First-principles data

Formula, Method, Remark, E_c − E_F at the interface [eV], E_F − E_v at the interface [eV]
Sc2O2S(0001) contacted by PdCoO2(01-12), r²SCAN+rVV10 with HSE06 band edges, this method failed a lab check: a barrier's change between two metals on one substrate, 1.49, 1.75
HgCdTe2(001) [zincblende (100)] contacted by Hf(0001), r²SCAN+rVV10 with HSE06 band edges, this method failed a lab check: a barrier's change between two metals on one substrate, -0.381, 0.813
Cu2CdSiS4(110) contacted by IrO2(110), r²SCAN+rVV10 with HSE06 band edges, this method failed a lab check: a barrier's change between two metals on one substrate, 1.41, 0.947
WO3(001) contacted by CoPt(001), r²SCAN+rVV10 with HSE06 band edges, this method failed a lab check: a barrier's change between two metals on one substrate, -0.973, 2.64